First-principles data

When orthorhombic B2Ru is calculated with LDA, the density of states within about 0.2 eV of the Fermi level is 0.220 states/eV per atom.
When the hexagonal Ca3Ga3Ge2Rh (10-10) surface in P-62m (thickness t = 11.9 Å) is calculated with r²SCAN, the density of states within about 0.2 eV of the Fermi level is 0.553 states/eV per atom.
We ran HSE06+D3(BJ) on a free-standing 2D crystal of monoclinic IrPt2S6 in C2/m (1 layer thick) and found that its density of states within about 0.2 eV of the Fermi level is 0.423 states/eV per atom.
We ran r²SCAN+SOC on the trigonal As2Cu2Y (11-20) surface in P-3m1 (thickness t = 4.0 Å) and found that its density of states within about 0.2 eV of the Fermi level is 0.598 states/eV per atom.
When the (010) surface of RuRh2Pt6 in C2/m (7.7 Å film) is calculated with HSE06, the density of states within about 0.2 eV of the Fermi level is 0.935 states/eV per atom.
When the cubic Al12Ni (001) surface in Im-3 (thickness t = 11.2 Å) is calculated with HSE12s (remark: doubtful), the density of states within about 0.2 eV of the Fermi level is 0.344 states/eV per atom.
When cubic GaMnRh2 in Fm-3m is calculated with PBEsol+SOC, the density of states within about 0.2 eV of the Fermi level is 0.646 states/eV per atom, the largest spin moment on one atom is 3.417 μB and the largest orbital moment on one atom, in size is 0.033 μB.
We ran HSE06 on a film, in (110) orientation, of ordered W0.5Mo0.5Pt2 (~8 Å thick, outermost Mo replaced by V) and found that its density of states within about 0.2 eV of the Fermi level is 0.567 states/eV per atom.
We ran r²SCAN+rVV10 on the (11-20) surface of Co2PtNiCu4 in P3m1 (6.4 Å film) and found that its density of states within about 0.2 eV of the Fermi level is 0.645 states/eV per atom, its spin polarisation near the Fermi level is -45.25 % and its largest spin moment on one atom is 2.111 μB.
When rutile O2V is calculated with PBEsol, the density of states within about 0.2 eV of the Fermi level is 0.502 states/eV per atom, the spin polarisation near the Fermi level is 82.04 % and the largest spin moment on one atom is 0.860 μB.
When the (010) surface of V5Co in Cmmm (12.2 Å film) is calculated with r²SCAN, the density of states within about 0.2 eV of the Fermi level is 1.226 states/eV per atom.
When hexagonal AmCl3 in P63/m is calculated with PBEsol (remark: doubtful), the density of states within about 0.2 eV of the Fermi level is 1.855 states/eV per atom and the spin polarisation near the Fermi level is 100 %.